Simulation summary

SnGeSi2O8 (#1); rSCAN; energy of mixing from GeSiO4 and SnSiO4 in the C2 structure -5.452 meV/atom